formula; system; theory; remark; result
clean Cu(111); reaction Co(CO)3(NO) → Co(CO)2(NO)* + CO*, 0.88 nm² of surface per supercell; RPBE//r2SCAN+rVV10; not checked against measurements; reaction energy (from the separated reactants to the adsorbed products) 0.25 eV
hydroxylated wurtzite ZnO(0001), with 5.6 bridging OH per nm²; reaction HfCl4 → HfCl3* + Cl*, 1.08 nm² cell; ωB97M-V//r2SCAN+rVV10; "not checked against measurements; the polar slab has an unscreened field"; reaction energy (from the separated reactants to the adsorbed products) -3.59 eV
clean Mo(110); "reaction tBuCOOH → C5H9O2* + H* (by C-H scission; tBuCOOH = pivalic acid), 1.12 nm² of surface per supercell"; r2SCAN+rVV10; not checked against measurements; reaction energy (from the separated reactants to the adsorbed products, with the surface annealed) -2.17 eV
model SiOCH: methylated a-SiO2, 2.8 Si-CH3 nm⁻², 1.4 OH nm⁻²; "reaction [C2H3O2]* + RuCp2 → C5H5* + [C2H3O2]Ru(C5H5) (RuCp2 = bis(cyclopentadienyl)ruthenium) at a full inhibitor layer of acetic acid (bound by AcOH + OH* → C2H3O2* + H2O; 0.7 per nm²), 1.45 nm² of surface per supercell"; rev-vdW-DF2//r2SCAN+rVV10; "not checked against measurements; one patch of a glass that a learned potential made; the slab may have a lower form"; reaction energy (from the separated reactants to the separated products) 2.68 eV
H-covered Si0.75Ge0.25(001) 2×1 surface, epitaxially strained by −1.0% to match Si; reaction SiH2(g) + H* → SiH3* (insertion in a surface bond) at a surface Si atom, slab model with a 2.36 nm² lateral cell; HSE06-D3(BJ)//r2SCAN+rVV10; "not checked against measurements; a structure isn't fully relaxed; one random arrangement of the alloy"; reaction energy (from the separated reactants to the product) -3.04 eV
GaN(0001), with three Cl for every four top Ga atoms; etch step *GaCl2 + *N + HF(g) + H2O(g) → *GaCl2-F + *N-H + H2O(g) (HF splitting its H-F bond over GaCl2 and N, with H2O as the proton's relay), periodic surface cell, 1.05 nm² in area; r2SCAN+rVV10; "not checked against measurements; other bonds change too; the polar slab has an unscreened field; the product isn't quite the equation's"; "reaction energy (from the separated reactants to the separated products) 0.31 eV; reaction energy (from the separated reactants to the adsorbed products, before desorption) -0.67 eV; desorption energy of the gaseous product 0.98 eV"
the reaction Al(Me-amd)(CH3)2* → Al(Me-amd)(CH3)* + CH3* on Al/Rh-terminated RhAl(110); Me-amd: N,N'-dimethylacetamidinate; optB88-vdW//rev-vdW-DF2; this method puts whole depositions too far uphill; reaction energy (each species adsorbed separately) -0.24 eV
clean Si(001)-(2×1) apart from the reaction site; "reaction C2H5* → H* + C2H4(g) (β-hydride elimination; the group's β H atom goes to a surface Si atom that is two bonds from its site) at the two atoms of one dimer (Si-C2H5 and Si-H), slab model with a 2.36 nm² lateral cell"; HSE06-D3(BJ)//r2SCAN+rVV10; "not checked against measurements; a state with two lone dangling bonds may have a lower, spin-polarized form"; "reaction energy (to the separated products) 2.05 eV; reaction energy (to the adsorbed products, before desorption) 1.47 eV; desorption energy of the gaseous product 0.58 eV"
CH2* + O* → CH* + OH* on W(110); -; optB88-vdW//rev-vdW-DF2; not checked against measurements; reaction energy (each species adsorbed separately) 0.41 eV
*BHCl2 → *BCl2 + *H over Ru(0001); -; RPBE//rev-vdW-DF2; not checked against measurements; reaction energy (each species adsorbed separately) 0.05 eV
amorphous InGaZnO4 with an areal OH density of 6.9 groups/nm²; "reaction O-GaMe2* + H2O → O-GaMe(OH)* + CH4 (co-reactant's ligand exchange; following O-H* + GaMe3 → O-GaMe2* + CH4; the grafted Ga is bonded to two O of the surface), slab model with a 1.16 nm² lateral cell"; ωB97M-V//r2SCAN+rVV10; "not checked against measurements; one patch of a glass that a learned potential made; other bonds change too"; "reaction energy (from the separated reactants to the separated products) -0.78 eV; reaction energy (from the separated reactants to the adsorbed products, before desorption) -0.99 eV; desorption energy of the gaseous product 0.22 eV"
the reaction Al(Me-amd)I2* → Al(Me-amd)I* + I* on Al/Sc-terminated Al3Sc(111); Me-amd: N,N'-dimethylacetamidinate; rev-vdW-DF2; "this method puts whole depositions too far uphill; an adsorbate has partly split"; reaction energy (each species adsorbed separately) -0.18 eV
the reaction cyclo[CH2CH2CH2CH2CH2]* → cyclo[CH2CH2CH2CH2CH]* + H* on Ru/Si-terminated CsCl-type RuSi(110); -; optB88-vdW//rev-vdW-DF2; not checked against measurements; reaction energy (each species adsorbed separately) 0.53 eV
reaction Al(CH3CH(CH2)CH3)3I* + TiI3* → Al(CH3CH(CH2)CH3)2I* + Ti(CH3CH(CH2)CH3)I3* on Al-terminated γ-TiAl(110); -; r2SCAN+rVV10//rev-vdW-DF2; "this method puts whole depositions too far uphill; the slab's lower magnetic state isn't used"; reaction energy (each species adsorbed separately) -0.44 eV
scission of surface-bound Ti(NH3)Br3 into surface-bound TiBr3 and NH3 on the N/Ti termination of TiN(100); -; rev-vdW-DF2; this method puts whole depositions too far uphill; reaction energy (each species adsorbed separately) 0.28 eV
Cl-terminated Si0.5Ge0.5(100)-(2×1) surface with one Cl per dimer atom; "etch step (*Si)2GeCl2 + Cl(g) → (*Si)GeCl3 + *Si• (Cl• breaking the Ge-Si back bond, from the Ge side; once the site has reacted with 1 Cl2), Ge site with initial d(Ge–Cl) = 2.14, 2.24 Å and d(Ge–Si) = 2.37, 2.46 Å, 1.22 nm² supercell"; rev-vdW-DF2//r2SCAN+rVV10; "not checked against measurements; includes the strain of a crowded layer; one random arrangement of the alloy; the path was followed in a higher electronic state; without the halogen atom's spin-orbit coupling"; reaction energy (from the separated reactants to the product) -1.92 eV
the reaction CH2CHCH2* → CH2CHCH* + H* on Si-terminated IrSi(011) (axes b < a < c); -; RPBE//rev-vdW-DF2; not checked against measurements; reaction energy (each species adsorbed separately) 0.24 eV
otherwise hydrogen-terminated 4H-SiC(000-1) surface with steps one bilayer high; reaction Br* + H* → HBr(g) (recombinative desorption) at two neighbouring atoms of a step's edge (Si-Br and Si-H), slab model with a 2.62 nm² lateral cell; HSE06-D3(BJ)//r2SCAN+rVV10; not checked against measurements; reaction energy (to the adsorbed products, before desorption) 4.02 eV
amorphous Al2O3 with 7.2 OH per nm²; "reaction MoCl5 → MoCl4* + Cl* at a full inhibitor layer of dichlorodimethylsilane (bound by SiMe2Cl2 + H* → SiC2H6Cl* + HCl; 3.6 per nm²), less one molecule per cell,, 1.11 nm² cell"; HSE06-D3(BJ)//r2SCAN+rVV10; "not checked against measurements; in the adsorbed product the ligand only bridges to the surface; one patch of a glass that a learned potential made; the slab has a lower form"; reaction energy (from the separated reactants to the adsorbed products) -0.30 eV
the reaction W((CH3)3CN)2(N(CH3)2)2* + H* → W((CH3)3CN)2(N(CH3)2)* + HN(CH3)2* on Si-terminated tetragonal WSi2(112); -; optB88-vdW//rev-vdW-DF2; this method puts whole depositions too far uphill; reaction energy (each species adsorbed separately) -0.86 eV
reaction Mo((CH3)3CNH)((CH3)3CN)(NH2)* → Mo((CH3)3CN)2(NH2)* + H* on Mo/N-terminated β-Mo2N(001); -; RPBE//rev-vdW-DF2; "this method puts whole depositions too far uphill; the program warned about an electronic state"; reaction energy (each species adsorbed separately) -0.26 eV
the reaction CH3O* → HCHO* + H* on Al-terminated Al3Ta(110); -; RPBE//rev-vdW-DF2; not checked against measurements; reaction energy (each species adsorbed separately) 1.45 eV
reaction Al(N(CH3)2)F2* → AlF2* + N(CH3)2* on Al/Ir-terminated IrAl(110); -; r2SCAN+rVV10//rev-vdW-DF2; this method puts whole depositions too far uphill; reaction energy (each species adsorbed separately) 0.32 eV
splitting of CCCO* into co-products C2* and CO* on the (211) face of rhodium; -; rev-vdW-DF2; not checked against measurements; reaction energy (each species adsorbed separately) -0.76 eV
a-SiN:H ([H] = 20 at.%, cell composition Si44N62H26); reaction Si-N + H2 → Si-H + H-N of one molecule with one Si-N bond, one scissile bond of 1.75 Å selected for a low-lying transition state, with 4 N around the target Si and 3 Si around the leaving N, whose other bonds are at 116° and 133° to it; PBE0-D3(BJ) on r2SCAN+rVV10 geometries; "the same calculation in r2SCAN+rVV10 missed its lab check on reaction energies; the glass is a bond-switching model; the attacked bond doesn't fully break"; reaction energy (from the free gas and the empty glass, negative if favourable) -0.56 eV
cleavage of iodine from surface-bound AlClI, with AlCl and I both staying adsorbed, on Al3Ti(110) terminated by aluminum; -; rev-vdW-DF2; this method puts whole depositions too far uphill; reaction energy (each species adsorbed separately) 0.25 eV
Re(0001) with 1.0×10¹⁴ Br/cm² on its terrace; etch step *ReBr + *Br → ReBr2(g) (the Re is an adatom, and takes Br from the terrace), periodic surface cell, 1.05 nm² in area; RPBE//r2SCAN+rVV10; "not checked against measurements; the open-shell product is less sure"; "reaction energy (to the separated products) 4.92 eV; desorption energy of the gaseous product 4.59 eV"
AlN(0001), with NH2 on three in four of the top Al atoms and NH3 on the rest; reaction N-H* + MoO2(acac)2 → N-MoO(OH)(acac)2* (MoO2(acac)2 = bis(acetylacetonato)dioxomolybdenum), 1.00 nm² cell; rev-vdW-DF2//r2SCAN+rVV10; "not checked against measurements; other bonds change too; the polar slab has an unscreened field"; reaction energy (from the separated reactants to the adsorbed products, with the surface annealed) -0.44 eV
bond-breaking step that turns adsorbed CH2N into adsorbed HCN plus hydrogen adatom on Ni/Si-terminated NiSi(111); -; rev-vdW-DF2; not checked against measurements; reaction energy (each species adsorbed separately) -0.06 eV
amorphous Si3N4 surface with 4.3 NH2 nm⁻² and 4.3 NH nm⁻²; reaction N-H* + Ta(NtBu)(NMe2)3 → N-Ta(NtBu)(NMe2)2* + HNMe2 (Ta(NtBu)(NMe2)3 = (tert-butylimido)tris(dimethylamido)tantalum), 1.16 nm² of surface per supercell; r2SCAN+rVV10; "not checked against measurements; its edge-sharing tetrahedra may be unusually reactive; one patch of a glass that a learned potential made; the slab has a lower form"; "reaction energy (from the separated reactants to the adsorbed products) -1.40 eV; reaction energy (from the separated reactants to the separated products) -0.79 eV; desorption energy of the gaseous product 0.61 eV"
amorphous HfO2 with 6.7 OH per nm²; "reaction Zr(NMe2)4 → ZrC8H24N4(H)* (in which the surface's O-H bond parts, with what it took from the surface in brackets; Zr(NMe2)4 = tetrakis(dimethylamido)zirconium), 1.19 nm² cell"; ωB97M-V//r2SCAN+rVV10; "not checked against measurements; one patch of a glass that a learned potential made"; reaction energy (from the separated reactants to the adsorbed products) -3.20 eV
organosilicate glass (SiCOH) with CH3/Si = 1/3 (Si30C10O55H30 model); reaction Si-O + HCl → Si-Cl + H-O of one molecule with one Si-O bond, one site picked for a low-lying TS, d(Si–O) = 1.65 Å, ∠Si–O–Si = 122°, attacked Si bound to 3 O + 1 C, leaving O to 2 Si; r2SCAN on r2SCAN+rVV10 geometries; "the same calculation in r2SCAN+rVV10 missed its lab check on reaction energies; the glass is a bond-switching model"; reaction energy (from the free gas and the empty glass, negative if favourable) 0.39 eV